Simulation summary

Formula	Case	Method	Ru 3d5/2 binding energy (referenced to the Fermi level, calibrated to one measured line) [eV]	ΔBE(Ru 3d5/2) vs. the substrate peak [eV]	Initial-state term of ΔEB(Ru 3d5/2) relative to the substrate line [eV]	Ru 3d5/2 XPS shift due to final-state effects, measured from the substrate's own peak [eV]
O-precovered Ru(0001) (0.25 ML, hcp sites, 2×2)	surface Ru atom (bonded to 9 Ru, and to O of the adsorbate; 1.2 Å below the adsorbate-free surface's top heavy atom) beside intact adsorbed iPrOH, surface coverage 0.99 nm⁻²	r²SCAN ΔSCF on r²SCAN+rVV10 geometries	279.72	-0.28	-0.24	-0.04